{"compound": "WS2, doped with 10^20.2 cm⁻³ Ta, grown at 1100 °C with anion share 0", "method": "VASP (PBEsol with hybrid band edges)", "log10 of the holes per cm³": 19.10, "supersaturation [eV]": -0.444}
{"compound": "Na-doped CuI (10^15.1 cm⁻³) grown at 200 °C with an anion share of 1", "method": "VASP (PBEsol with hybrid band edges)", "log10 of the holes per cm³": 19.03, "log10 of the solubility per cm³": 15.68, "supersaturation [eV]": -0.0549}
{"compound": "P-doped ZnTe (10^18.8 cm⁻³) grown at 1000 °C with an anion share of 0.5", "method": "Our DFT code (r²SCAN)", "log10 of the holes per cm³": 18.91, "log10 of the compensating charge per cm³": 12.29, "log10 of the solubility per cm³": 20.16, "supersaturation [eV]": -0.678}
{"compound": "WSe2–15% MoSe2 solid solution with 10^20.67 cm⁻³ Nb doping, grown at 1075 °C (anion share 0.84)", "method": "HSE06 defect energies in mass action", "log10 of the holes per cm³": 20.67, "log10 of the solubility per cm³": 20.70, "supersaturation [eV]": -0.0201}